Simulation summary

Mo substituting for Nb in TiNbAl6 (Cmmm) (1 in 4) was studied in DFT (PBE), where its density of states within about 0.4 eV of the Fermi level equals 0.314 states/eV per atom.

Within PET-MAD-S 1.6 (machine-learned potential), Cl_S in trigonal Pt₂SSe₃ (P3m1) (1 in 4) (remark: doubtful: it includes the strain energy of another functional's geometry) is found to have a substitution energy of 0.12 eV.

Within DFT (PBE), S_C (next to 3 Nb and 3 Ti) in trigonal titanium niobium aluminum carbide (Ti₃NbAl₂C₂) (P3m1) (1 in 8) is found to have a density of states within about 0.4 eV of the Fermi level of 0.405 states/eV per atom.

An isolated sheet of monoclinic indium gallium selenide (InGaSe₂) (Pm) (2 layers) was studied in DFT-LDA, where its calculated smallest direct gap equals 1.038 eV.

A (1 1 0) slab of tetragonal SiS₂ (11.4 Å film) was studied in PBE0@PBE, where its calculated band gap equals 4.27 eV.

rhombohedral indium gallium aluminum antimonide (InGaAl₂Sb₄) (R3m) was studied in DFT (PBEsol), where its shear modulus (Hill average) equals 26.46 GPa, its Young's modulus (Hill average) equals 67.45 GPa, its elastic constant C11 equals 89.32 GPa, its elastic constant C12 equals 32.14 GPa, its elastic constant C13 equals 27.24 GPa and its elastic constant C33 equals 97.10 GPa.

Within DFT (PBEsol), rhombohedral RhPt intermetallic (R3̄m) is found to have a lattice constant a of 2.728 Å, a lattice constant c of 13.28 Å, a density of 17.35 g/cm³, a mean distance to the nearest neighbour of 2.716 Å and a shortest distance between two atoms of 2.716 Å.

An isolated sheet of ε-MoO₃ (2 layers) was studied in DFT-LDA, where its ionization potential equals 8.39 eV. Experiment gives MoO3 (Pnma) an ionisation energy of 9.5 eV.